DFT results

Calculations on ordered HgGaS<sub>0.5</sub>Se<sub>1.5</sub> (#156) with PBE+D3(BJ) yield an average DOS within approximately ±0.2 eV of the Fermi level of 0.591 states/eV per atom.

With PET-OMAD-S+D3(BJ) (machine-learned potential), we obtain for ordered Mg<sub>0.5</sub>Zn<sub>0.5</sub>Se (#156) (+0.8% biaxial strain in the (0001) plane) a minimum optical phonon frequency ω<sub>min</sub> at the Γ point (imaginary modes negative) of 43.09 cm^-1.

With GGA-PBEsol, we obtain for HfWSi (#156) a calculated bandgap of 0.00 eV.

With optB88-vdW, we obtain for Ti2PbC (P63/mmc) (-1.5% biaxial strain in the (0001) plane) an average DOS within approximately ±0.2 eV of the Fermi level of 0.527 states/eV per atom.